Calculated properties

Calculations on cubic Ir7Nb (space group #225) (in the unit cell of ZrIr7) with DFT (r2SCAN) yield a DOS near E_F (about ±0.2 eV) of 0.786 states/eV per atom. With DFT-PBEsol, we obtain for SrCaLi (space group P4/nmm) (remark: doubtful) a DOS near E_F (about ±0.2 eV) of 1.036 states/eV per atom. Calculations on cubic Al4TaSc (space group #216) with DFT-PBEsol yield a DOS near E_F (about ±0.2 eV) of 0.278 states/eV per atom, an isotropic shear modulus μ (Hill approximation) of 98.21 GPa, a Hill Young's modulus E_H of 233.0 GPa, an elastic stiffness constant C11 of 265.2 GPa, an elastic stiffness constant C12 of 53.01 GPa and an elastic stiffness constant C44 of 93.29 GPa. Calculations on tetragonal Al3Ga2Ta (space group #115) (in the unit cell of HfGa2Al3) with TM yield a DOS near E_F (about ±0.2 eV) of 0.430 states/eV per atom. Calculations on tetragonal NbRb2F4 (space group #139) (in the unit cell of Cs2NbF4) with hybrid DFT (HSE06) yield a DOS near E_F (about ±0.2 eV) of 0.736 states/eV per atom. Calculations on rhombohedral ZnCuNiLa (space group #160) with hybrid DFT (HSE06) yield a DOS near E_F (about ±0.2 eV) of 0.549 states/eV per atom and a mean carrier speed at the Fermi energy of 5.047 10⁵ m/s. With DFT-PBEsol, we obtain for WAu3 (space group Pmmm) a DOS near E_F (about ±0.2 eV) of 0.573 states/eV per atom, a mean carrier speed at the Fermi energy of 4.665 10⁵ m/s, an intraband plasma frequency ω_p (isotropic average) of 5.186 eV and a bulk resistivity × MFP, directional mean of 11.05 10⁻¹⁶ Ω m². With hybrid DFT (HSE06), we obtain for orthorhombic Al3Pt (space group #63) a DOS near E_F (about ±0.2 eV) of 0.172 states/eV per atom.